Computed values

band alignment in G0W0 (on r2SCAN's bands) predicts that the (100) face of monoclinic PrSbO4 (space group P2_1/c, #14) (remark: about 1.2 eV less on a face of like energy; 4f levels left out) has a barrier for electrons from rutile TiO2 by G0W0 at the most stable face of 1.99 eV.
band alignment in G0W0 (on r2SCAN's bands) predicts that the (100) face of orthorhombic perovskite NaSbO3 (remark: about 1.5 eV more on a face of like energy) has a barrier for electrons from rutile TiO2 by G0W0 at the most stable face of 0.08 eV.
band alignment in G0W0 (on r2SCAN's bands) predicts that the (100) surface of PrGaO3 (space group Pnma) (remark: about 0.7 eV more on a face of like energy; 4f levels left out) has a barrier for electrons from rutile TiO2 by G0W0 at the most stable face of 2.70 eV.